DFT results

According to HSE06, barium cobalt vanadate (BaCo2V2O8) (R-3, No. 148) has a calculated least direct gap of 3.67 eV. At the r2SCAN+U level, Cs3Cu2HgF9 (C2) shows a calculated least direct gap of 2.62 eV and a calculated band gap with spin-orbit coupling of 2.54 eV. According to HSE06, ZrAc2N2S2 (I4/mmm, No. 139) has a calculated least direct gap of 1.90 eV, a calculated band gap with spin-orbit coupling of 1.83 eV and a calculated least direct gap with spin-orbit coupling of 1.83 eV. At the HSE06 level, LiTl2RuCl6 (P-3m1) shows a calculated least direct gap of 2.05 eV. According to HSE06, Ba5In2Al2IrO13Cl (P63/mmc) has a calculated least direct gap of 1.78 eV. According to HSE06, BiLuBa2O6 (Fm-3m, No. 225) has a calculated least direct gap of 3.45 eV, a calculated band gap with spin-orbit coupling of 3.40 eV and a calculated least direct gap with spin-orbit coupling of 3.49 eV. According to HSE06, RbK2Cu2F7 (I4/mmm) has a calculated least direct gap of 3.53 eV. According to HSE06, TaScCa2N4 (P2/m, No. 10) has a calculated least direct gap of 0.83 eV, a calculated band gap with spin-orbit coupling of 0.83 eV and a calculated least direct gap with spin-orbit coupling of 0.83 eV. At the HSE06 level, SnZrSr2O6 (Fm-3m, No. 225) shows a calculated least direct gap of 5.88 eV, a calculated band gap with spin-orbit coupling of 5.88 eV and a calculated least direct gap with spin-orbit coupling of 5.88 eV. At the HSE06 level, Cs5Eu2F13 (C2/m) shows a calculated least direct gap of 0.62 eV. According to HSE06, C14H14S2 (P21/c, No. 14) has a calculated least direct gap of 4.23 eV and a calculated band gap with spin-orbit coupling of 4.23 eV. According to HSE06, LaZn3As3 (R-3) has a calculated least direct gap of 1.41 eV and a calculated band gap with spin-orbit coupling of 1.04 eV. According to HSE06, VZnKCl6 (C2/c, No. 15) has a calculated least direct gap of 3.02 eV. At the HSE06 level, C3H7N3O3S (P21/c, No. 14) shows a calculated least direct gap of 6.41 eV and a calculated band gap with spin-orbit coupling of 6.41 eV. At the r2SCAN+rVV10 level, Rb2Pt(SeO3)2 (C2/m) shows a calculated least direct gap of 2.38 eV and a calculated band gap with spin-orbit coupling of 2.25 eV. At the HSE06 level, Pu2ScRb3S6 (C2/m, No. 12) shows a calculated least direct gap of 2.52 eV. According to HSE06, C8H16Cl2N4O2 (P21) has a calculated least direct gap of 4.81 eV and a calculated band gap with spin-orbit coupling of 4.77 eV. At the HSE06 level, HfDyF7 (P21, No. 4) (remark: 4f levels left out) shows a calculated least direct gap of 9.21 eV, a calculated band gap with spin-orbit coupling of 9.12 eV and a calculated least direct gap with spin-orbit coupling of 9.13 eV. According to r²SCAN, TaBiCaO6 (P-31c, No. 163) has a calculated least direct gap of 2.28 eV and a calculated band gap with spin-orbit coupling of 2.22 eV. At the HSE06 level, K3Pr2HoTe6 (C2/m) (remark: 4f levels left out) shows a calculated least direct gap of 2.47 eV, a calculated band gap with spin-orbit coupling of 1.59 eV and a calculated least direct gap with spin-orbit coupling of 2.35 eV. According to HSE06, C6H16BrN (P21) has a calculated least direct gap of 6.52 eV, a calculated band gap with spin-orbit coupling of 6.35 eV and a calculated least direct gap with spin-orbit coupling of 6.43 eV. At the r²SCAN level, ordered Hg0.5Zn0.5CrO4 (P-3m1, No. 164) shows a calculated least direct gap of 2.29 eV and a calculated band gap with spin-orbit coupling of 2.02 eV. According to HSE06, C8H8Cd2N16 (P21/c, No. 14) has a calculated least direct gap of 2.75 eV and a calculated band gap with spin-orbit coupling of 2.75 eV. At the HSE06 level, Cs2RbCa2F7 (I4/mmm) shows a calculated least direct gap of 8.41 eV and a calculated band gap with spin-orbit coupling of 8.29 eV. At the r2SCAN+rVV10 level, BaB2S4 (R-3, No. 148) shows a calculated least direct gap of 3.21 eV. At the r2SCAN+U level, PuLi2Rb2O4 (C2/m, No. 12) shows a calculated least direct gap of 2.20 eV and a calculated band gap with spin-orbit coupling of 1.84 eV. According to HSE06, H3O5Tc (P1, No. 1) has a calculated least direct gap of 4.71 eV and a calculated band gap with spin-orbit coupling of 4.64 eV. According to HSE06, ZrDyLiS4 (Imma, No. 74) (remark: 4f levels left out) has a calculated least direct gap of 2.01 eV. According to r2SCAN+U+rVV10, tungsten pentafluoride (WF5) (C2/c, No. 15) has a calculated least direct gap of 1.80 eV and a calculated band gap with spin-orbit coupling of 1.73 eV. At the HSE06 level, U2Gd3O10 (Cm, No. 8) shows a calculated least direct gap of 2.42 eV. At the HSE06 level, FeCuKSe2 (I-4m2, No. 119) shows a calculated least direct gap of 2.46 eV. According to GW (G0W0@r2SCAN), ZnCaO2 (Pna21, No. 33) has a calculated least direct gap of 4.39 eV, a quasiparticle weight at valence top of 0.76, a quasiparticle weight at conduction bottom of 0.84, a calculated band gap with spin-orbit coupling of 4.39 eV and a calculated least direct gap with spin-orbit coupling of 4.39 eV.